am-InGaZnO₄, In atom (bonded to 6 O; 2.65 Å from the defect) at interstitial H (charge +1; as a hydroxyl; nearest metals In at 2.4 Å, In at 2.7 Å, Zn at 2.8 Å, Ga at 2.8 Å and In at 2.9 Å) | r2SCAN (remark: such values missed their lab check, which had only other elements; a learned potential made the glass) | ¹¹⁵In nuclear quadrupole coupling constant (C_Q): 148 MHz | EFG tensor asymmetry: 0.64